* Cd3SSe2 in Cc, No. 9, (010) surface plane, 6.4 Å film: MACE-MPA-0 (machine-learned potential) surface energy 0.32 J/m2